First-principles data

[binary-encounter-Bethe (BEB) theory on Hartree-Fock orbitals with an ωB97M-V threshold] gaseous Ru(EtCp), name: (ethylcyclopentadienyl)ruthenium (remark: not checked against measurements; Hartree-Fock's electronic state may differ from DFT's): total electron impact ionisation cross-section at 8 eV = 0.528 Å², total electron impact ionisation cross-section at 10 eV = 1.48 Å², total electron impact ionisation cross-section at 12 eV = 2.91 Å², total electron impact ionisation cross-section at 15 eV = 5.40 Å², total electron impact ionisation cross-section at 20 eV = 10.1 Å², total electron impact ionisation cross-section at 30 eV = 16.8 Å²
[binary-encounter-Bethe (BEB) theory on Hartree-Fock orbitals with an ωB97M-V threshold] gaseous W(NtBu)(NMe2), name: (tert-butylimido)(dimethylamido)tungsten (remark: not checked against measurements; its ionization threshold is unsure; Hartree-Fock's electronic state may differ from DFT's; a ground state's spin is unsure): total electron impact ionisation cross-section at 8 eV = 0.137 Å², total electron impact ionisation cross-section at 10 eV = 0.628 Å², total electron impact ionisation cross-section at 12 eV = 1.74 Å², total electron impact ionisation cross-section at 15 eV = 4.07 Å², total electron impact ionisation cross-section at 20 eV = 9.50 Å², total electron impact ionisation cross-section at 30 eV = 17.4 Å²
[binary-encounter-Bethe (BEB) theory on Hartree-Fock orbitals with an ωB97M-V threshold] gaseous SiH2(NEt2), name: (diethylamido)dihydridosilicon (remark: not checked against measurements): total electron impact ionisation cross-section at 8 eV = 0.227 Å², total electron impact ionisation cross-section at 10 eV = 0.628 Å², total electron impact ionisation cross-section at 12 eV = 1.12 Å², total electron impact ionisation cross-section at 15 eV = 2.50 Å², total electron impact ionisation cross-section at 20 eV = 6.11 Å², total electron impact ionisation cross-section at 30 eV = 11.6 Å²
[binary-encounter-Bethe (BEB) theory on Hartree-Fock orbitals with an ωB97M-V threshold] gaseous Mo(CO)3(NH3), name: amminetricarbonylmolybdenum (remark: not checked against measurements; Hartree-Fock's electronic state may differ from DFT's): total electron impact ionisation cross-section at 8 eV = 0.305 Å², total electron impact ionisation cross-section at 10 eV = 1.52 Å², total electron impact ionisation cross-section at 12 eV = 2.63 Å², total electron impact ionisation cross-section at 15 eV = 3.97 Å², total electron impact ionisation cross-section at 20 eV = 6.89 Å², total electron impact ionisation cross-section at 30 eV = 11.9 Å²
[binary-encounter-Bethe (BEB) theory on Hartree-Fock orbitals with an ωB97M-V threshold] gaseous InH(NH3), name: amminehydridoindium (remark: not checked against measurements): total electron impact ionisation cross-section at 8 eV = 0.379 Å², total electron impact ionisation cross-section at 10 eV = 1.26 Å², total electron impact ionisation cross-section at 12 eV = 2.08 Å², total electron impact ionisation cross-section at 15 eV = 3.25 Å², total electron impact ionisation cross-section at 20 eV = 4.81 Å², total electron impact ionisation cross-section at 30 eV = 6.79 Å²
[binary-encounter-Bethe (BEB) theory on Hartree-Fock orbitals with an ωB97M-V threshold] gaseous MoCp2Me, name: bis(cyclopentadienyl)(methyl)molybdenum (remark: not checked against measurements; Hartree-Fock's electronic state may differ from DFT's): total electron impact ionisation cross-section at 8 eV = 0.393 Å², total electron impact ionisation cross-section at 10 eV = 1.35 Å², total electron impact ionisation cross-section at 12 eV = 3.38 Å², total electron impact ionisation cross-section at 15 eV = 6.44 Å², total electron impact ionisation cross-section at 20 eV = 12.7 Å², total electron impact ionisation cross-section at 30 eV = 21.7 Å²
[binary-encounter-Bethe (BEB) theory on Hartree-Fock orbitals with an ωB97M-V threshold] gaseous Sn(vinyl), name: vinyltin (remark: not checked against measurements): total electron impact ionisation cross-section at 8 eV = 0.426 Å², total electron impact ionisation cross-section at 10 eV = 1.20 Å², total electron impact ionisation cross-section at 12 eV = 2.32 Å², total electron impact ionisation cross-section at 15 eV = 3.82 Å², total electron impact ionisation cross-section at 20 eV = 5.97 Å², total electron impact ionisation cross-section at 30 eV = 8.52 Å²
[binary-encounter-Bethe (BEB) theory on Hartree-Fock orbitals with an ωB97M-V threshold] gaseous TiS, name: titanium monosulfide (remark: not checked against measurements; Hartree-Fock's electronic state may differ from DFT's): total electron impact ionisation cross-section at 8 eV = 0.239 Å², total electron impact ionisation cross-section at 10 eV = 1.16 Å², total electron impact ionisation cross-section at 12 eV = 2.58 Å², total electron impact ionisation cross-section at 15 eV = 4.44 Å², total electron impact ionisation cross-section at 20 eV = 6.51 Å², total electron impact ionisation cross-section at 30 eV = 8.54 Å²